PH₃ on the (111) surface of copper
functional: rev-vdW-DF2
shortest bond from adsorbate P to surface Cu: 2.25 Å
P-H bond length within the adsorbate: 1.42 Å